{"formula": "baddeleyite-type hafnium(IV) oxide", "case": "Sn_Hf-La_Hf pair, most favourable atomic arrangement for each defect charge", "xc": "hybrid DFT (HSE06)", "remark": "the supercell may bias an open shell's anisotropy; not checked against measurements", "slope of the defect formation energy versus biaxial strain in the (001) plane (tensile positive) for charge state 0 [meV/%]": -197, "slope of defect formation energy vs. axial tensile strain, uniaxial stress in the [100] direction, q = 0 [meV/%]": -61}
{"formula": "(101) surface of α-cristobalite SiO2 with 4.9 Q³ silanols/nm²", "case": "band of the antisymmetric C-H stretch of CH3 bonded to N (mixed with the symmetric C-H stretch of CH3 bonded to C; 2 modes per cell) at the reacting site before the step O-Hf(NEtMe)(OH)2* + H2O → O-Hf(OH)3* + HNEtMe (earlier: Hf(NEtMe)4 binds at O-H and loses NEtMe as HNEtMe, then H2O replaces the grafted group's NEtMe with OH, releasing HNEtMe (twice)), 1.6 nm² supercell", "xc": "r2SCAN+rVV10", "remark": "not checked against measurements", "integrated IR absorption intensity per cell, polarised along the surface normal [km/mol]": 19}